First-principles data

r2SCAN+rVV10 predicts that C8H4Cl2CuN2S4 [C2/m, #12] has a number of 3d electrons per copper atom in filled states of 9.3, a copper 3d band centre (filled states only, Fermi level at zero) of -3.32 eV, a number of 2p electrons per carbon atom in filled states of 2.4, a carbon 2p band centre (filled states only, Fermi level at zero) of -6.27 eV, a number of 2p electrons per nitrogen atom in filled states of 3.1 and a nitrogen 2p band centre (filled states only, Fermi level at zero) of -6.35 eV. r2SCAN predicts that V4MoS8 (vanadium molybdenum sulfide) [P63/mmc, #194] has a number of 4d electrons per molybdenum atom in filled states of 5.0, a molybdenum 4d band centre (filled states only, Fermi level at zero) of -3.77 eV, a number of 3d electrons per vanadium atom in filled states of 3.9, a vanadium 3d band centre (filled states only, Fermi level at zero) of -2.70 eV, a number of 3p electrons per sulfur atom in filled states of 4.4 and a sulfur 3p band centre (filled states only, Fermi level at zero) of -4.34 eV. r2SCAN+U gives TlMo3O8 (thallium molybdenum oxide) [C2/m, #12] a number of 2p electrons per oxygen atom in filled states of 4.8 and an occupied O 2p band center relative to the valence band maximum of -3.76 eV. r2SCAN+rVV10 predicts that CsCu2Mn3Te6 (cesium copper manganese telluride) [C2/m, #12] has a number of 5p electrons per cesium atom in filled states of 6.0, a cesium 5p band centre (filled states only, Fermi level at zero) of -9.27 eV, a number of 3d electrons per copper atom in filled states of 9.8, a copper 3d band centre (filled states only, Fermi level at zero) of -2.86 eV, a number of 3d electrons per manganese atom in filled states of 5.4 and a manganese 3d band centre (filled states only, Fermi level at zero) of -3.61 eV. r2SCAN predicts that AcFeTh2N5 [I4/mcm] has a number of 6d electrons per thorium atom in filled states of 1.6, a thorium 6d band centre (filled states only, Fermi level at zero) of -3.52 eV, a number of 5f electrons per thorium atom in filled states of 0.7, a thorium 5f band centre (filled states only, Fermi level at zero) of -2.43 eV, a number of 2p electrons per nitrogen atom in filled states of 3.9 and a nitrogen 2p band centre (filled states only, Fermi level at zero) of -3.07 eV. r2SCAN predicts that NbPdSi (niobium palladium silicide) [Pnma, #62] has a number of 4d electrons per niobium atom in filled states of 4.3, a niobium 4d band centre (filled states only, Fermi level at zero) of -2.55 eV, a number of 4d electrons per palladium atom in filled states of 9.2, a palladium 4d band centre (filled states only, Fermi level at zero) of -4.44 eV, a number of 3p electrons per silicon atom in filled states of 2.9 and a silicon 3p band centre (filled states only, Fermi level at zero) of -4.06 eV. r2SCAN predicts that ScNiRu2C [P4/mmm] has a number of 3d electrons per scandium atom in filled states of 1.8, a scandium 3d band centre (filled states only, Fermi level at zero) of -2.51 eV, a number of 3d electrons per nickel atom in filled states of 8.7, a nickel 3d band centre (filled states only, Fermi level at zero) of -2.45 eV, a number of 4d electrons per ruthenium atom in filled states of 7.2 and a ruthenium 4d band centre (filled states only, Fermi level at zero) of -2.64 eV. r2SCAN gives MgHfPd2Cu2Al2 [P-4m2] a number of 3p electrons per aluminum atom in filled states of 2.8 and an aluminum 3p band centre (filled states only, Fermi level at zero) of -3.24 eV. r2SCAN predicts that Mn2P2S7 [C2] has a number of 3d electrons per manganese atom in filled states of 5.3, an occupied Mn 3d band center relative to the valence band maximum of -2.56 eV, a number of 3p electrons per phosphorus atom in filled states of 2.8, a number of 3p electrons per sulfur atom in filled states of 4.6 and an occupied S 3p band center relative to the valence band maximum of -2.77 eV. r2SCAN gives RbNa2NpO5 (rubidium sodium neptunium oxide) [Immm, #71] a number of 4p electrons per rubidium atom in filled states of 5.9, an occupied Rb 4p band center relative to the valence band maximum of -9.49 eV, a number of 6d electrons per neptunium atom in filled states of 1.8, an occupied Np 6d band center relative to the valence band maximum of -3.33 eV, a number of 5f electrons per neptunium atom in filled states of 3.6 and an occupied Np 5f band center relative to the valence band maximum of -2.08 eV. r2SCAN predicts that La2ScCrSe6 (lanthanum scandium chromium selenide) [P21/c, #14] has a number of 5d electrons per lanthanum atom in filled states of 1.7, a number of 4f electrons per lanthanum atom in filled states of 0.2, an occupied La 4f band center relative to the valence band maximum of -1.53 eV, a number of 3d electrons per scandium atom in filled states of 1.7, a number of 3d electrons per chromium atom in filled states of 4.7 and an occupied Cr 3d band center relative to the valence band maximum of -2.33 eV. r2SCAN predicts that La2RhGe (lanthanum rhodium germanide) [Amm2, #38] has a number of 5d electrons per lanthanum atom in filled states of 2.1, a lanthanum 5d band centre (filled states only, Fermi level at zero) of -1.92 eV, a number of 4f electrons per lanthanum atom in filled states of 0.2, a lanthanum 4f band centre (filled states only, Fermi level at zero) of -1.47 eV, a number of 4d electrons per rhodium atom in filled states of 8.3 and a rhodium 4d band centre (filled states only, Fermi level at zero) of -2.31 eV. r2SCAN gives intermetallic Sc8OsAg2 [C2/m, #12] a number of 3d electrons per scandium atom in filled states of 1.9, a scandium 3d band centre (filled states only, Fermi level at zero) of -1.30 eV, a number of 5d electrons per osmium atom in filled states of 7.2, an osmium 5d band centre (filled states only, Fermi level at zero) of -2.35 eV, a number of 4d electrons per silver atom in filled states of 9.7 and a silver 4d band centre (filled states only, Fermi level at zero) of -5.40 eV. r2SCAN gives Al2(HPO3)3 [P63/m, #176] a number of 3p electrons per aluminum atom in filled states of 0.7, an occupied Al 3p band center relative to the valence band maximum of -4.81 eV, a number of 1s electrons per hydrogen atom in filled states of 1.0, an occupied H 1s band center relative to the valence band maximum of -3.49 eV, a number of 3p electrons per phosphorus atom in filled states of 1.5 and an occupied P 3p band center relative to the valence band maximum of -5.06 eV. r2SCAN gives HoAu [Pm-3m] a number of 5d electrons per holmium atom in filled states of 2.2, a holmium 5d band centre (filled states only, Fermi level at zero) of -2.80 eV, a number of 5d electrons per gold atom in filled states of 9.6 and a gold 5d band centre (filled states only, Fermi level at zero) of -5.15 eV. r2SCAN gives HfZrS (hafnium zirconium sulfide) [P3m1, #156] a number of 5d electrons per hafnium atom in filled states of 3.0, a hafnium 5d band centre (filled states only, Fermi level at zero) of -2.55 eV, a number of 4d electrons per zirconium atom in filled states of 3.1, a zirconium 4d band centre (filled states only, Fermi level at zero) of -2.29 eV, a number of 3p electrons per sulfur atom in filled states of 4.5 and a sulfur 3p band centre (filled states only, Fermi level at zero) of -6.10 eV.